Calculated properties

ordered Ga0.25Al0.75P in P-43m, #215, substitutional Be impurity at the Al site, chemically ordered alloy, growth conditions giving the lowest formation energy, Δμ(Be) = -0.23 eV, Δμ(Al) = -1.01 eV with respect to elemental Be and Al by r2SCAN with HSE06 band edges + a hydrogenic model with r2SCAN's band mass (remark: not checked against measurements) -> formation energy in the 0 charge state with the Fermi level at the valence band maximum 1.34 eV
m-zirconia, substitutional Cl impurity at the O site, 4e Wyckoff site, 3 Zr + 1 O neighbours, mean distance 2.21 Å, chemical potentials set to the elemental phases by hybrid DFT (HSE06) (remark: a lower state may be missing; not checked against measurements) -> formation energy in the -1 charge state with the Fermi level at the valence band maximum 10.88 eV